Computed values

r²SCAN run on CoRh5Zn4 [P4/mmm] finished: ρλ figure of merit along the worst transport axis = 41.2 ×10⁻¹⁶ Ω m²
r²SCAN+rVV10 run on K4PaNp3S8 [R-3m, no. 166] finished: ρλ figure of merit along the worst transport axis = 126 ×10⁻¹⁶ Ω m², transport spin polarization = 100 %